With MACE-MPA-0 (machine-learned potential), we obtain for Ag2SSe3Y2 [Cm, monoclinic] a mean atomic volume of 26.1 Å³/atom. Calculations on Mo2Si [I4/mcm, tetragonal] with mBEEF yield an electronic density of states near the Fermi level (within about 0.2 eV) of 0.723 states/eV per atom.